compound, symmetry, system, theory, remark, result, measured
orthorhombic Ni2 Sn1 Y2, Immm, "(112)-oriented surface, no spin", r2SCAN+rVV10, -, work function φ 3.69 eV, -
rhombohedral Pb4 S4 Sn1 Te1, R3m, -, r2SCAN+rVV10, -, mean atomic volume 27.2 Å³/atom, -
rhombohedral ordered Zr0.75Ti0.25N, R-3m, -, r²SCAN, -, mean atomic volume 11.4 Å³/atom, -
monoclinic Cr1 O7 Rb1 V2, P21/c, -, r2SCAN+U, -, D_calc 3.45 g/cm^3; energy relative to the most stable decomposition products -11 meV per atom, -
rhombohedral C4 O1 Ti5, R-3m, -, r²SCAN, -, mean atomic volume 10.1 Å³/atom, -
D019 Ti3Ga, P63/mmc, (0001)-oriented surface, GGA-PBEsol, -, work function φ 4.31 eV, -
Sc3MgN, Pm-3m, (110) surface, r²SCAN, -, work function φ 3.55 eV, -
trigonal Cr1 O6 Tb1 Te1, P-31c, "gap: HSE06, wavelength: 193, thickness: 500", "r2SCAN+U with independent particles and HSE06's gap, at long wavelengths", -, static refractive index in the independent-particle approximation 1.94; zero-frequency birefringence at the independent-particle level 0.080, -
tetragonal Fe1 O4 Sm1 Sr1, I4mm, -, HSE, 4f levels left out, computed smallest valence-to-conduction band separation at the same k-point 3.61 eV, -
monoclinic Al3 N4 Y1, Cm, -, "HSE06 with spin-orbit coupling where it matters, averaged at 300 K, over all directions", -, avg. mh* at the HSE06 level 2.90 m_0, -
monoclinic Mo2 S3, P21/m, -, r²SCAN, -, minimum plasma frequency over all directions 0.97 eV; intraband plasma frequency maximised over crystal directions 4.64 eV; unscreened plasma frequency along a 0.97 eV; Drude plasma frequency for E ∥ b 4.64 eV; c-axis plasma frequency 1.31 eV; vF (rms) 4.02 10⁵ m/s, -
rocksalt TaN, -, -, r²SCAN, -, magnetization M 0.00 Bohr magnetons per atom, -
orthorhombic P2 Ti1, Pnma, -, r²SCAN, -, mean atomic volume 14.2 Å³/atom, -
hexagonal Be1 Na1 Sb1, P63/mmc, "temperature: 900, bands: hse06, carriers: electrons, doping: 19", "AMSET without the carriers' screening of phonons (r2SCAN's bands fitted to HSE06's, with spin-orbit coupling)", -, "AMSET thermopower at n = 10¹⁹ cm⁻³ and T = 900 K -526 uV/K; AMSET power factor at 900 K and optimal electron doping 44.4 μW/(cm K²); AMSET-calculated best-axis power factor (PF) at 900 K, maximized over electron concentration 53.1 μW/(cm K²); thermoelectric power factor (PF) anisotropy ratio, best/worst axis, with electron doping optimised for the best axis (AMSET, T = 900 K) 1.3; ZT at optimal n-type doping (T = 900 K, assumed κL) 1.61", -
orthorhombic Ca2 Ge1 O4, Cmc21, -, r2SCAN0, -, computed smallest valence-to-conduction band separation at the same k-point 6.51 eV; D_calc 4.49 g/cm^3; energy relative to the most stable decomposition products 183 meV per atom, "Ca2 Ge1 O4 (γ, olivine type, Pnma): density 3.53 g/cm³"
Sr2CuCoN2, Pmmm, -, r²SCAN, -, magnetization M 0.00 Bohr magnetons per atom, -